Compound  Symmetry  Case  Method  Substitution energy [eV]
Co3V  Pm-3m  Pb_V, sublattice concentration 1/8  r2SCAN+SOC  3.25
B4 OZn  -  Te_O, sublattice concentration 1/24  r2SCAN+D3(BJ)  4.51
CMgTi3  Pm-3m  In_Mg, sublattice concentration 1/8  PBEsol  -1.48
AlAsGaN  Cm  Pb_Ga (next to 3 N), sublattice concentration 1/9  OFR2  1.66